With DFT-r2SCAN, we obtain for interstitial H in amorphous InGaZnO4 (cooled at 270 K/ps) (charge 0, with H bonded to Zn at 1.70 Å, and 2.33 Å from the nearest O) (remark: a learned potential made the glass) a Bader charge on H of -0.16 e.